Simulation summary

Task: estimate the r2SCAN on r2SCAN+rVV10 geometries result for free-standing wz-GaN(11-20) (bulk space group P6_3mc, thickness of 10 cation layers) (29 Å² surface cell, 3 H2O added to each of the top and bottom faces) (remark: not checked against measurements).
Answer: energy relative to the bulk wurtzite (P63mc) phase and free H2O at 0 K -209.0 meV per cation